We ran harmonic transition-state theory on r2SCAN+rVV10//rev-vdW-DF2 on CCCHCHCCC* dissociation into CCHCHCC* and C2* on Mo(110) (remark: the same calculation in rev-vdW-DF2 missed its lab check on barriers; the saddle has no imaginary mode on a rigid slab) and found that its log10 of the forward rate coefficient in s⁻¹ at 200 °C is 1.5, its log10 of the forward rate coefficient in s⁻¹ at 300 °C is 3.5, its log10 of the forward rate coefficient in s⁻¹ at 400 °C is 5.0 and its log10 of the site-normalized backward rate constant in s⁻¹ at unit coverages, 300 °C is -1.7.
When the reaction Ru(hfac)* + O* → Ru(CF3C(O)CC(CF3)O)* + OH* on Ru(0001) (hfac: hexafluoroacetylacetonate) is calculated with harmonic transition-state theory on RPBE//rev-vdW-DF2 (remark: the barrier may be far too high, as the path may not begin at the reactant's lowest pose), the log₁₀(k1/s⁻¹), forward step, per site with θ = 1 for each adsorbed reactant, T = 200 °C is 0.5, the log₁₀(k1/s⁻¹), forward step, per site with θ = 1 for each adsorbed reactant, T = 300 °C is 2.8, the log₁₀(k1/s⁻¹), forward step, per site with θ = 1 for each adsorbed reactant, T = 400 °C is 4.4 and the log10 of the site-normalized backward rate constant in s⁻¹ at unit coverages, 300 °C is 4.9.